Compound, Space group, Method, Result
BaMnP₂, "P2₁/m, monoclinic", r2SCAN, largest atomic moment 3.71 μB; magnetisation 0.00 T; size of the spin polarisation at Fermi level 0.0 %; lead of parallel spins over the best other order -541 meV per magnetic atom
BaCaAlRuO6, P1, r2SCAN, largest atomic moment 1.49 μB; magnetisation 0.00 T; lead of parallel spins over the best other order -58 meV per magnetic atom